Within HSE06 hybrid DFT, Nb3 S5 Se3 Sn1 (P3m1) (external pressure of 1.5 GPa) is found to have a DOS within ~0.4 eV of E_F of 0.381 states/eV per atom. S5 Te3 V2 W2 (Pm) (biaxial ε_∥ = -1.5%, (100) plane) was studied in DFT-LDA, where its DOS within ~0.4 eV of E_F equals 0.555 states/eV per atom. Within DFT (PBEsol), Ni4 O8 Zn1 (R-3m) is found to have a DOS within ~0.4 eV of E_F of 0.540 states/eV per atom, a degree of spin polarisation around E_F of 17.86 % and a maximum local spin moment of 1.278 μB. Within OFR2, divanadium phosphide (Pnma) is found to have a DOS within ~0.4 eV of E_F of 0.781 states/eV per atom. V2Sn3Se10 (P-3m1) was studied in rVV10, where its DOS within ~0.4 eV of E_F equals 0.497 states/eV per atom, its degree of spin polarisation around E_F equals 66.55 % and its maximum local spin moment equals 1.456 μB. Within r2SCAN meta-GGA, Al6 Sr1 Zn4 (P-6m2) (remark: doubtful) is found to have a DOS within ~0.4 eV of E_F of 0.337 states/eV per atom. CoCu2Sb8 (P-1) was studied in r2SCAN meta-GGA, where its DOS within ~0.4 eV of E_F equals 0.382 states/eV per atom. Within r2SCAN meta-GGA, C1 Cr1 N2 V2 (Fmmm) (+1% equibiaxial strain in (001), other strain components zero) (remark: doubtful) is found to have a DOS within ~0.4 eV of E_F of 0.515 states/eV per atom, a maximum local spin moment of 2.011 μB, an energy difference ΔE with respect to the unstrained lattice of 3.441 meV per atom and an average in-plane stress (tensile positive) of 5.782 GPa.